According to WC, Ga₅N₄P [I4̄m2] ((001) plane strained biaxially by +1%, remaining dimensions unchanged) has a theoretical band gap E_g of 0.00 eV.
According to DFT-HSE06, CsSrBi [P4/nmm] has a theoretical band gap E_g of 1.32 eV.
At the DFT-PBEsol level, MgPt₄Ni₂Pd₂ [Imm2] shows a theoretical band gap E_g of 0.00 eV.
According to DFT-r2SCAN, B11 TiCu (+2.25% shear deformation between [110] and [001]) has a theoretical band gap E_g of 0.00 eV.